Computed values

When the (100) surface of PdNiGe [P4/nmm] (3.6 Å film) is calculated with PET-OMat-S (machine-learned potential), the surface energy is 1.37 J/m^2. When ordered SrSe₀.₅S₀.₅ [No. 123] is calculated with HSE03, the calculated VBM–CBM gap is 3.02 eV.